Computed values

PBEsol on rescaled r²SCAN geometries run on hafnium disilicide [#63], isolated [001] nanowire with a diameter of 0.41 nm, made, HfSi2 per period, 3 atoms in total (remark: functionals differ widely on its moments) finished: largest atomic magnetic moment = 0.00 μB
optB88-vdW//rev-vdW-DF2 run on reaction 13/6 [Al(N(CH3)2)3]2(g) + ZrCl4(g) → ZrAl3(s) + 4/3 AlCl3(g) + 13 CH3NCH2(g) + 13/2 H2(g) (remark: this method missed its lab check, putting depositions too far uphill) finished: electronic reaction energy = 23.41 eV, reaction free energy with each gas at 1 bar (200 °C) = 7.81 eV, reaction free energy with each gas at 1 bar (300 °C) = 5.08 eV, reaction free energy with each gas at 1 bar (400 °C) = 2.33 eV
r²SCAN run on amorphous InZnO_x (In/Zn = 2/1), O atom (bonded to 3 In and 1 Zn; 3.46 Å from the defect) at an O vacancy (charge +2; the missing O was bonded to 4 In; nearest metals In at 2.1 Å, In at 2.3 Å, In at 2.5 Å, In at 2.6 Å and In at 3.3 Å) (remark: such values missed their lab check; a learned potential made the glass) finished: quadrupole coupling C_Q of ¹⁷O = 2.40 MHz, field-gradient asymmetry η = 0.67
ωB97M-V//ωB97X-D3(BJ) run on reactant complex of the gas-phase abstraction Co(acac)2 + CH3 → Co(CH3C(O)CHC(CH2)O)(acac) + CH4, quintet; acac: acetylacetonate (remark: not checked against measurements) finished: enthalpy at 298 K relative to the separated reactants = -6.5 kJ/mol
r²SCAN ΔSCF run on zinc-blende gallium monoarsenide, silver incorporated on the gallium sublattice, charge -2, atom: Ga with 4 As at 2.40 to 2.47 Å, 4.0 Å from the defect (remark: such values missed their lab check, which had only other elements; one k-point can split like atoms by about 0.3 eV) finished: core-level Ga 2p binding-energy shift (relative to the perfect crystal) = -0.56 eV, initial-state part of the Ga 2p shift (relative to the perfect crystal) = -0.55 eV, final-state (screening) part of the Ga 2p shift (relative to the perfect crystal) = -0.01 eV
RPBE+D4 run on Al diffusion along the coincidence interface of Cu(111) with two sheets of 2H-MoS2, surface cell ratio 19:12, misorientation 6.6°, ε1 = -0.2% and ε2 = -0.2% in MoS2 (remark: the same calculation in r2SCAN missed its lab check; an idealized interface) finished: energy of the substitutional Al above the most stable state of Al there = 0.00 eV, energy of the pair of substitutional Al and a vacancy on Cu sites above the most stable state of Al there = 0.68 eV
r²SCAN run on Hf at an Ti site in a-Ti38B25N37, unweighted average over sites (remark: a learned potential made the glass) finished: Bader charge of Hf = 1.98 e, Bader volume of Hf = 11.8 Å³, magnetic moment of Hf = 0 μB, distance from Hf to its nearest atom = 2.08 Å
HSE06 run on an O vacancy near the interface of HfO2/SiO2 on Si(001), 2.8 Å into the amorphous HfO2 from interface 3, the second interface of SiO2 with HfO2, at a site bonded to 4 Hf (remark: one site in one model; the defect moves or rebonds away from this site) finished: net spin moment (charge state +2) = 0.00 μB, shortest distance across the vacancy, Hf-Hf (charge state +2) = 3.34 Å
r²SCAN run on O_i in a-InGaZnO4, at a site where it rests at charge 0 as a peroxide ion, with O bonded to Ga at 1.98 Å, Zn at 2.23 Å, In at 2.25 Å, and O bonded to Ga at 1.97 Å, Zn at 2.43 Å (remark: a learned potential made the glass; not checked against measurements, and a related check on crystals missed; a single hole may be bound too weakly; one site in one model; the holes would rather be in the valence band) finished: transition level below conduction band (0/-1) = 1.38 eV, transition level above valence band (0/-1) = -0.02 eV
PBEsol on r²SCAN geometries run on niobium disilicide [#180], zirconium incorporated on the niobium sublattice, element-rich limits at μi = μi(pure element) or where a vacancy formation energy reaches zero, other compounds neglected (remark: not checked against measurements) finished: solution energy (Nb-rich, Zr from bulk Zr) = 0.09 eV, solution energy (Si-rich, Zr from bulk Zr) = -1.88 eV
rev-vdW-DF2 on rescaled r²SCAN+rVV10 geometries run on tungsten(IV) selenide [#194], cleavage along the (0001) plane, 2H polytype, cleavage across the 3.25 Å gap between adjacent Se planes (remark: not checked against measurements) finished: relaxed work of separation (both faces together, in the 1×1 cell) = 0.316 J/m², rigid work of separation (both faces together, unrelaxed) = 0.316 J/m², peak traction (in rigid separation, estimated at r2SCAN+rVV10's peak opening) = 1.52 GPa
HSE06 on r²SCAN geometries run on amorphous In-Ga-Zn-O (In:Ga:Zn = 3:2:1), O atom (bonded to 3 In and 1 Ga at 1.87 to 2.30 Å), quenched, defect-free, sample ID 4 (remark: such values missed their lab check; a learned potential made the glass) finished: quadrupole coupling C_Q of ¹⁷O = 2.72 MHz
HSE06 on r²SCAN geometries run on amorphous InZnO_x (In/Zn = 5/1), In atom (neighbours O at 2.15, 2.21, 2.21, 2.25, 2.28 and 2.32 Å; nearest metal Zn at 3.23 Å; 6.36 Å from the defect) at an O vacancy holding one H (charge 0; as H on metal; the missing O was bonded to 4 In; nearest metals In at 1.8 Å, In at 2.4 Å, In at 2.7 Å, In at 2.7 Å and Zn at 3.4 Å) (remark: not checked against measurements; a learned potential made the glass; it may ionize in a larger cell; this method's Ga and In couplings were 30 to 70% too small in two measured radicals; the isotropic part lacks core polarization; this form is never the stable one in HSE06) finished: isotropic ¹¹⁵In hyperfine coupling = 54.6 MHz, principal ¹¹⁵In hyperfine value (smallest in size) = 53.2 MHz, principal ¹¹⁵In hyperfine value (middle in size) = 53.2 MHz, principal ¹¹⁵In hyperfine value (largest in size) = 57.4 MHz
r²SCAN run on WC [P-6m2], F trapped at a vacancy of W, F next to 2 W and 6 C finished: shortest F-W distance = 2.00 Å, shortest F-C distance = 2.26 Å, distance of F from the nearest ideal W site (a vacated one) = 1.22 Å
HSE06 run on diamond cubic Si [Fd-3m], Al on Si's site next to Al on Si's site, net spin 1 μB at charge -1 and 0 μB at charge -2 (remark: the pair isn't bound at some charges; such barriers missed their lab check, and real ones can be far lower) finished: classical capture barrier from the configuration-coordinate curves (electron capture at charge -1) = 0.01 eV, Marcus capture barrier (electron capture at charge -1) = 0.01 eV, Marcus capture barrier (hole capture at charge -2) = 0.97 eV
rev-vdW-DF2//r²SCAN+rVV10 run on clean rhodium (111) surface, reaction CCTBA → CO* + C11H10Co2O5* (dissociative adsorption), 0.99 nm² simulation cell (remark: not checked against measurements; its electronic state is in doubt; other bonds change too; r2SCAN+rVV10's magnetism here may be an artefact) finished: reaction energy (from the separated reactants to the product) = -5.94 eV